| compound | theory | shortest Si-H distance (centre to ligand) [Å] | longest Si-H distance (centre to ligand) [Å] | Si-N distance (centre to ligand) [Å] | intrinsic atomic orbital charge on the central Si [e] | Bader charge on the central Si [e] |
|---|---|---|---|---|---|---|
| gaseous SiH3(NEtMe) | PBE0-D3(BJ) | 1.486 | 1.496 | 1.716 | 0.78 | 2.82 |